First-principles data

Q: What does ωB97X-D3(BJ) give for the reactant complex of the gas-phase ligand exchange RhF6 + Zn(C2H5)2 → Rh(C2H5)F5 + Zn(C2H5)F (quartet)?
A: The Zn-F distance (bond that the reaction forms) is 1.93 Å and the Zn-F Mayer bond order (bond that the reaction forms) is 0.45.